1. AgNaSn2I6 (R3): hybrid DFT (HSE06) calculated electronic band gap 2.36 eV